Calculated properties

When the reaction Zr(NMe2)* + 3 F* → ZrF3(NMe2)(g) at the added Zr atom (originally bonded to 6 F) on β-ZrF$_{4}$(100) with one added ZrF$_{4}$ unit (surface area of 1.54 nm² per cell) is calculated with RPBE//r2SCAN+rVV10 (remark: not checked against measurements), the energy to desorb the etch product is -0.08 eV.

When the reaction [CH3O]* + Ru(dmbd)(CO)3 → [CH3O]Ru(dmbd)(CO)2* + CO (Ru(dmbd)(CO)3 = tricarbonyl(2,3-dimethylbutadiene)ruthenium) at a full inhibitor layer of trimethoxy(propyl)silane (bound by Si(nPr)(OMe)3 → SiC5H13O2* + CH3O*; 1.7 per nm²), less one molecule per cell, on clean (100) surface of TiN (A = 1.78 nm² per cell) is calculated with rev-vdW-DF2//r2SCAN+rVV10 (remark: not checked against measurements; a spectator ligand has slipped on or left its metal; its electronic state is in doubt), the overall reaction energy, separated reactants to separated products is 1.23 eV.

When C on N's site next to a vacancy of N in wurtzite AlN (P63mc) (charge 0, atom: C with 4 Al at 1.86 to 1.94 Å, part of the defect) is calculated with r2SCAN ΔSCF (remark: such values missed their lab check), the C 1s core-level binding energy shift relative to substitutional C on the N site in charge state -1 is 0.79 eV, the initial-state component of the C 1s XPS chemical shift, referenced to carbon substituting for nitrogen in the -1 charge state is 0.92 eV and the final-state contribution to the C 1s core-level shift relative to C on the N site in charge state -1 is -0.13 eV.

When the reaction Hf(MeCp)2Me2 → Hf(MeCp)2Me* + Me* (Hf(MeCp)2Me2 = dimethylbis(methylcyclopentadienyl)hafnium) on hydroxylated monoclinic ZrO2(-111), with 4.5 bridging OH per nm² (1.33 nm² cell, gas at 10 Pa) is calculated with transition-state theory on optB88-vdW//r2SCAN+rVV10 (remark: r2SCAN+rVV10 missed its lab check on sticking probabilities; with estimated vibrations), the log10 of the forward rate constant from the adsorbed state (s⁻¹) at 250 °C is 5.8.

We ran rev-vdW-DF2//r2SCAN+rVV10 on an inhibitor layer of hexafluoroacetylacetone (enol) (bound by Hhfac + OH* → C5HO2F6* + H2O) on amorphous SiO2 with 4.1 OH per nm² (1.45 nm² cell) (remark: r2SCAN+rVV10 missed its lab check on layers' densities and losses; one patch of a glass that a learned potential made; the full layer is unfavourable at 200 °C and 100 Pa; the slab has a lower form; this layer may not form) and found that its maximum coverage before sites run out or added molecules gain over 0.5 eV less than the first is 2.8 molecules per nm².

We ran r2SCAN ΔSCF on r2SCAN+rVV10 geometries on a surface Cu atom (bonded to 9 Cu, and to Hf of the adsorbate; 0.1 Å below the adsorbate-free surface's top heavy atom; one of 2 alike) beside intact adsorbed HfF4 on clean Cu(111) surface (adsorbate coverage of 1.14 per nm²) (remark: its lab check passed, but had no case like this) and found that its Cu 2p3/2 core-level binding energy relative to E$_{F}$ (calibrated against one experimental peak) is 932.79 eV, its ΔBE(Cu 2p3/2) vs. the substrate peak is -0.01 eV, its initial-state contribution to the Cu 2p3/2 core-level shift relative to the substrate peak is -0.04 eV and its Cu 2p3/2 final-state shift vs. the substrate line is 0.03 eV.

We ran detailed balance with unit sticking on optB88-vdW//rev-vdW-DF2 on adsorbed HCl on Rh(111) (remark: the same calculation in rev-vdW-DF2 missed its lab check on binding energies) and found that its log10(k$_{d}$/s⁻¹) for desorption at 200 °C is 10.5, its log10(k$_{d}$/s⁻¹) for desorption at 300 °C is 10.9 and its log10(k$_{d}$/s⁻¹) for desorption at 400 °C is 11.3.

When an O atom (bonded to 2 In and 2 Ga at 1.89 to 2.42 Å) in In-Ga-Zn oxide (amorphous, 4:2:3 metal atomic ratio) (quenched structure 4, no defects) is calculated with r²SCAN (remark: such values missed their lab check; a learned potential made the glass), the ¹⁷O NMR quadrupolar coupling parameter C_Q is -2.11 MHz and the η$_{Q}$ is 0.66.

When the reaction O-H* + InMe3 → O-InMe2* + CH4 (first ligand exchange) on wurtzite ZnO(0001) with a bridging hydroxyl coverage of 5.6 OH/nm² (A = 1.08 nm² per surface cell) is calculated with transition-state theory on RPBE//r2SCAN+rVV10 (remark: r2SCAN+rVV10 missed its lab check on barriers; the polar slab has an unscreened field), the lg(k/s⁻¹), adsorbed state → TS, at 100 °C is 6.1 and the lg(k/s⁻¹), adsorbed state → TS, at 200 °C is 7.6.

When the molybdenum vacancy at a coherent twin boundary with (112) as the twin plane in cubic Mo (molybdenum) (Im$\bar{3}$m) is calculated with RPBE on r2SCAN geometries (remark: not checked against measurements; the reference site may not be converged), the segregation energy at the site closest to the fault plane (negative = bound) is 0.174 eV and the minimum segregation energy among sites near the fault, negative if attractive is -0.344 eV.

We ran r²SCAN on an oxygen vacancy in an O-excess (6.2 nm⁻²) stack of amorphous HfO$_{2}$ between W(110) electrodes (3-fold Hf-coordinated site in a-HfO$_{2}$, 8.0 Å from the electrode's outermost plane at interface 2, 8.8×10¹³ cm⁻²) (remark: one site in one model; not checked against measurements) and found that its formation energy with E$_{F}$ at the electrode Fermi level, relative to O$_{2}$ molecules is 7.10 eV, its energy cost of moving oxygen from this site to an interstitial site deep in the electrode (negative when favourable) is 7.18 eV and its E(O moved to nearer interface) − E(O at this site) is 2.77 eV.

We ran r²SCAN on the 10 O atoms (those within 4 Å of the defect) at interstitial H (charge -1; as H on metal; nearest metals Ga at 1.7 Å, In at 2.0 Å, In at 2.7 Å, Ga at 3.1 Å and Ga at 3.1 Å) in amorphous InGaZnO$_{4}$ cooled from the melt at 270 K/ps (remark: not checked against measurements; a learned potential made the glass; usually not the lowest form at this charge; without the cell's charged background, about 0.2 eV higher per unit of positive charge) and found that its mean initial-state chemical shift in O 1s binding energy with respect to the same sites in the defect-free host is -0.20 eV.

When 3-hexyne adsorbed on 2×1-reconstructed Si(100) with both atoms of each dimer terminated by one H apiece (A = 1.18 nm² per cell) is calculated with transition-state theory on ωB97M-V//r2SCAN+rVV10 (remark: not checked against measurements), the decadic logarithm of the molecular desorption rate constant in s⁻¹ at 150 °C is 12.2 and the decadic logarithm of the molecular desorption rate constant in s⁻¹ at 250 °C is 13.0.

When GaAs (F-43m) with Mg on 3.12% of the Ga sites (6.9×10²⁰ cm⁻³) (periodic array of neutral dopants, at the undoped r2SCAN lattice, no spin-orbit coupling) is calculated with HSE06 on r2SCAN geometries (remark: this method missed its lab check), the calculated bandgap shift upon doping, measured between the host-like band edges is -0.005 eV.

When the reaction TiI2* → TiI* + I* on Al-terminated γ-TiAl(110) is calculated with harmonic transition-state theory on r2SCAN+rVV10//rev-vdW-DF2 (remark: the same calculation in rev-vdW-DF2 missed its lab check on barriers; the energy of spin polarization is rev-vdW-DF2's; the slab's lower magnetic state isn't used), the log10 of the forward rate constant in s⁻¹ at 200 °C is 3.5, the log10 of the forward rate constant in s⁻¹ at 300 °C is 5.0, the log10 of the forward rate constant in s⁻¹ at 400 °C is 6.1 and the 300 °C reverse rate constant per site at unit coverages, log10(k/s⁻¹) is 11.4.

When La on Ga's site in zinc-blende GaAs (F-43m) (neutral, La relaxed off the site) is calculated with PBEsol (partly with r2SCAN force constants) + T-matrix and Boltzmann transport (remark: the same calculation in r2SCAN missed its lab check; from a small supercell, whose images affect the defect strongly), the κ$_{ph}$ (T = 300 K, n$_{def}$ = 1 × 10¹⁷ cm⁻³) is 35.8 W/m-K, the k$_{L}$ (300 K, defect conc. 1e18 cm⁻³) is 34.5 W/m-K, the lattice heat conductivity for 1 × 10¹⁹ defects per cubic centimeter at room temperature is 28.3 W/m-K, the lattice thermal conductivity at room temperature for a defect concentration of 1 × 10²⁰ cm⁻³ is 15.3 W/m-K and the k$_{L}$ (300 K, defect conc. 1e21 cm⁻³) is 5.67 W/m-K.